Calculated properties

Calculations on a divacancy (V2) (V_{Si}–V_{Si}) in diamond cubic Si (Fd3̄m, no. 227) (charge -1, spin 1/2, about Cs symmetry, nucleus: Si with 4 Si at 2.36 Å, 9.69 Å from the atom with the most spin) with HSE06 (remark: the ground state is unsure; may not be the lowest state of this charge; may be spin-contaminated; not the lowest state that a search found; the isotropic part lacks core polarization) yield an isotropic hyperfine constant a(²⁹Si) of 24.4 MHz and an anisotropic ²⁹Si hyperfine constant b (A∥ = a + 2b) of 4.10 MHz.

With r2SCAN+rVV10, we obtain for a 5-layer stack of BN in Ab Bc Cb Ac Ca stacking (bottom-up stacking notation, uppercase anions) (remark: not checked against measurements) a valence-band maximum (VBM) energy referenced to the upper vacuum level, at a fraction 0.95 of the path from Γ to K of -6.095 eV, a proportion of the valence-band-edge state localised in layer 1 from the bottom of 0.00 %, a proportion of the valence-band-edge state localised in layer 2 from the bottom of 0.00 %, a proportion of the valence-band-edge state localised in layer 3 from the bottom of 1 %, a proportion of the valence-band-edge state localised in layer 4 from the bottom of 38 % and a proportion of the valence-band-edge state localised in layer 5 from the bottom of 61 %.

With r2SCAN+rVV10, we obtain for t-Hf₀.₅Zr₀.₅O₂ (P42/nmc) (fully relaxed, single Hf₁₆Zr₁₆O₆₄ SQS) (remark: not checked against measurements) a ⟨ε∞⟩ of 4.94.

With optB88-vdW//r2SCAN+rVV10, we obtain for the reaction Ru(tmm)(CO)3 → Ru(tmm)(CO)2* + CO* (Ru(tmm)(CO)3 = tricarbonyl(trimethylenemethane)ruthenium) at a full inhibitor layer of aniline (bound by aniline → C6H6N* + H*; 2.7 per nm²), less one molecule per cell, on bare NiSi(010), in the setting Pnma, whose b is the shortest axis (1.13 nm² cell) (remark: not checked against measurements; other bonds change too; the slab has a lower form) an adsorbed-product state energy with respect to the isolated reactants of -1.25 eV.

With HSE06, we obtain for Zn in an interstitial position (Znᵢ) in ferroelectric NbLiO₃ (remark: a lower state may be missing; the guest may have taken a host atom's site; a further charge may be stable; this method missed its lab check) an upper limit of the stable charge-state range of 2 e.

Calculations on oxygen vacancy in amorphous indium–gallium oxide (In:Ga atomic ratio 1:2) with DD-PBE0 + transition-state theory with r2SCAN prefactors (remark: a learned potential made the glass; not checked against measurements) yield a standard deviation over samples of the activation energy of the defect's diffusivity at charge +2, 100 to 400 °C of 0.39 eV.

Calculations on the transition state for the insertion reaction WF₆ + SiH₂ → W(SiH₂F)F₅ in the gas phase (via the spin-singlet route) with ωB97X-D3(BJ) yield a breaking tungsten–fluorine bond distance of 1.91 Å, a breaking-bond W-F MBO of 0.80, a length of the forming W–Si bond of 3.34 Å, a Mayer bond order of the incipient W···Si bond of 0.15, a length of the forming Si–F bond of 2.19 Å and a Mayer bond order of the incipient Si···F bond of 0.21.

With PBEsol, we obtain for SnPbO₃ (R3c, no. 161) (remark: not checked against measurements; the cell is polar, so this may be a frozen ferroelectric's response) a static k value (at 0 K) of 50.7.

With B3LYP-D4/C-PCM, we obtain for the third transition state in the aqueous cleavage of the Si-N bond of Si(NHSiH3)3-NH2 (a cluster model of silicon nitride) by water (helped by ethylenediamine) (3 further explicit waters, etchant at 1 mol/L, associative path; at this point: Si-N breaks) a length of the Si–N bond to the leaving group of 2.522 Å and an imaginary frequency (absolute value) of 118 1/cm.

Calculations on an O atom (bonded to 1 In, 1 Ga and 1 Zn; 3.70 Å from the defect) at interstitial H (charge -1; as a hydroxyl; nearest metals Ga at 2.5 Å, Ga at 2.6 Å, Ga at 2.6 Å, In at 2.7 Å and Ga at 3.4 Å) in amorphous In-Ga-Zn oxide (In:Ga:Zn = 1:2:1) with r²SCAN (remark: such values missed their lab check; a learned potential made the glass; metals trap two of the electrons, and in HSE06 such forms are almost never as stable as charge +1; includes a lasting rearrangement of the glass) yield a C_Q(¹⁷O) of 6.46 MHz and an electric-field-gradient (EFG) asymmetry η of 0.17.

Calculations on the reaction [C2F3O2]* + Ru(tmm)(CO)3 → [C2F3O2]Ru(tmm)(CO)2* + CO (Ru(tmm)(CO)3 = tricarbonyl(trimethylenemethane)ruthenium) at a full inhibitor layer of CF3COOH (bound by CF3COOH + OH* → C2O2F3* + H2O; 3.4 per nm²), less one molecule per cell, on amorphous SiO₂ surface bearing 4.1 OH groups per nm² (cell footprint 1.45 nm²) with rev-vdW-DF2//r2SCAN+rVV10 (remark: not checked against measurements; one patch of a glass that a learned potential made; the slab has a lower form) yield an adsorbed-product state energy with respect to the isolated reactants of 1.18 eV and a reaction energy to the fully separated products, referenced to the separated reactants of 1.34 eV.

With PBEsol ΔSCF on r2SCAN+rVV10 geometries, we obtain for a C atom (bonded to 2 H and C, and to 2 Ru of the surface) of intact adsorbed (2,4-dimethylpentadienyl)(ethylcyclopentadienyl)ruthenium on bare (0001)-oriented ruthenium surface (areal coverage of 0.99 per square nanometer) (remark: not checked against measurements; partly dissociated, with a bond stretched by over 18%) a core-level C 1s binding-energy shift (relative to C bonded to 2 H, C and Ru in gaseous Ru(EtCp)(dmpd), after adding the adsorbate-free surface's work function) of 0.45 eV.

Calculations on a Zn atom (neighbours O at 1.92, 1.96 and 1.99 Å; H at 2.11 Å; nearest metal In at 2.79 Å; 2.11 Å from the defect) at an O vacancy holding one H (charge 0; as H on metal; the missing O was bonded to 1 In and 3 Zn; nearest metals In at 1.6 Å, Zn at 2.2 Å, Zn at 2.3 Å, Zn at 3.0 Å and In at 3.2 Å) in amorphous form of InGaZnO₄ with r²SCAN (remark: not checked against measurements; a learned potential made the glass; it may ionize in a larger cell; the isotropic part lacks core polarization; this form is never the stable one in HSE06) yield an isotropic ⁶⁷Zn hyperfine coupling constant of 133 MHz, a ⁶⁷Zn hyperfine tensor eigenvalue closest to zero of 125 MHz, a principal ⁶⁷Zn hyperfine coupling constant of intermediate magnitude of 129 MHz and a largest-magnitude principal value of the ⁶⁷Zn hyperfine tensor of 146 MHz.

With harmonic transition-state theory on optB88-vdW//rev-vdW-DF2, we obtain for the reaction Ti(N(CH3)2)2(NH2)(Cp)* + H* → Ti(N(CH3)2)(NH2)(Cp)* + HN(CH3)2* on N/Ti-terminated TiN(100) (remark: the same calculation in rev-vdW-DF2 missed its lab check on barriers) a common logarithm of the rate constant of the forward reaction in s⁻¹ per site, at 200 °C and unit coverages of 0.7, a common logarithm of the rate constant of the forward reaction in s⁻¹ per site, at 300 °C and unit coverages of 2.9, a common logarithm of the rate constant of the forward reaction in s⁻¹ per site, at 400 °C and unit coverages of 4.5 and a log10 kb (s⁻¹ per site, unit coverages) at 300 °C of -6.0.

With LDA, we obtain for polar orthorhombic (Pca21) ZrO2 with Lu on 3.12% of the cation sites and Nb on 3.12% of the cation sites (stress-free, one quasi-random Zr30LuNbO64 cell) (remark: not checked against measurements) a K_VRH of 222 GPa and a GH of 109 GPa.

Calculations on MoCl5 adsorbed on a full inhibitor layer of benzenethiol (bound by PhSH + OH* → C6H5S* + H2O; 2.7 per nm²), less one molecule per cell, on amorphous Al₂O₃ surface bearing 7.2 OH groups per nm² (cell footprint 1.11 nm²) with rev-vdW-DF2//r2SCAN+rVV10 (remark: not checked against measurements; one patch of a glass that a learned potential made; the slab has a lower form) yield a ΔE_ads for the molecularly adsorbed state (negative = stable) of -1.55 eV.

With HSE06 on r2SCAN geometries, we obtain for Si diffusion by exchange with a vacancy in TiB₂ (P6/mmm, no. 191) (replacing titanium, with a titanium-site vacancy as its partner) (remark: not checked against measurements; an upper bound; a hybrid on so coarse a k-mesh is unreliable in a metal; activation energies built on it missed their lab check) an activation energy for migration within the (001) plane of 5.02 eV.

Calculations on F on O's site in a stack of monoclinic HfO₂(010) between W(110) electrodes (site in the monoclinic-phase HfO₂ film with 3 Hf bonds, 9.7 Å from the electrode's outermost plane at interface 1, 9.4×10¹³ cm⁻²) with HSE06 (remark: one site in one model) yield a charge state adopted at the electrode's Fermi energy of 1 e, a Bader charge transfer from defect to electrode, in electrons gained by the electrode of 0.26, a minimum bond length at the F atom (F–Hf bond) of 2.16 Å and a Q_Bader(F) of -0.82 e.

Calculations on the asymmetric 64° grain boundary (7 -5 10)/(3 -1 22) in C11b MoSi2 with r²SCAN yield a distance from the center of the largest interstitial hole to the nearest nucleus of 2.24 Å.

With optB88-vdW//r2SCAN+rVV10, we obtain for the reaction OH* + BuSH → SBu* + H2O (BuSH = butanethiol) on wurtzite-type CoO(0001) surface with a bridging OH coverage of 5.7 nm⁻² (model of the native oxide of Co) (cell footprint 1.40 nm²) (remark: not checked against measurements; this method nearly closes the oxide's gap) an adsorbed-product state energy with respect to the isolated reactants of -1.31 eV, a reaction energy to the fully separated products, referenced to the separated reactants of -0.66 eV and a ΔE_des (gaseous product) of 0.65 eV.

Calculations on the ligand transfer O* + BF3 → O-BF2* + F*, which hands F to a top Zn atom (originally bonded to 3 O) on clean (101̄0)-oriented slab of wurtzite ZnO (simulation cell with a 1.34 nm² cross-section parallel to the surface) with ωB97M-V//r2SCAN+rVV10 (remark: not checked against measurements) yield a binding energy of the reactant on the surface before reaction (negative if bound) of -1.96 eV and a product energy with respect to the separated reactants of -1.58 eV.

Calculations on the Langmuir-Hinshelwood step hfac* + N₂H₄* → Hhfac* + NH₂NH* on Ir(111) (Hhfac: hexafluoroacetylacetone (enol), hfac: hexafluoroacetylacetonate) with rev-vdW-DF2 (remark: this method missed its lab check; a lower minimum lies just before the saddle; the top lies below the separated reactants or products) yield a transition-state energy relative to the separately adsorbed reactants of -0.10 eV.

With scalar-relativistic LDA, we obtain for the isolated neutral Te–Pb diatomic system (lowest-lying state found, unrestricted orbitals) (remark: unlike r2SCAN's) a net number of unpaired electrons at 0.6 Å of 0.00, a net number of unpaired electrons at 0.7 Å of 0.00 and a net number of unpaired electrons at 0.8 Å of 2.

Calculations on one CO2 molecule in OSG (SiCOH) with two methyl groups per three Si atoms (modeled as Si₂₇C₁₈O₄₅H₅₄) with transition-state theory on PBE0-D3(BJ) on r2SCAN+rVV10 geometries (remark: not checked against measurements; the glass is a bond-switching model; uncertain by an order of magnitude or more; a real film may be far more permeable; in some cells one of the path's saddles is unconfirmed, so the barrier may be too low, or a lower path may be missing, or what the saddle joins is unconfirmed, or the top is approximate, as no saddle converged) yield a lg P at 25 °C (permeability P in mol/(m·s·Pa), dilute permeant, median over 5 cells) of -16.7, a lg P at 200 °C (permeability P in mol/(m·s·Pa), dilute permeant, median over 5 cells) of -16.1 and a lg P at 400 °C (permeability P in mol/(m·s·Pa), dilute permeant, median over 5 cells) of -15.7.